r2SCAN molecular dynamics predicts that the recoil ejection of Ir from the surface of clean (100)-oriented iridium surface (kick along the outward normal to the Ir atom, which has 8 Ir-Ir bonds to the surface and is outermost, 1.18 nm² cell at 0 K, one trajectory after a recoil of 9.032 eV) has a greatest force pulling the Ir back of 3.24 eV/Å, a rise of the Ir at the greatest force of 0.51 Å, an angle of its flight from the normal (as the Ir comes clear) of 0 degrees, a kinetic energy of its lateral motion (as the Ir comes clear) of 0.00 eV, a kinetic energy of the slab (as the Ir comes clear) of 0.30 eV and a largest displacement in the slab (as the Ir comes clear) of 0.13 Å.